Computed values

| crystal | method | specific interface energy γ_i [J/m^2] |
|---|---|---|
| Y3Si5 on top of Si (001), with interfacial As | DFT-r2SCAN | 0.899 |
| Lu3Si5 on top of ZnSe (001) | DFT-r2SCAN | -0.309 |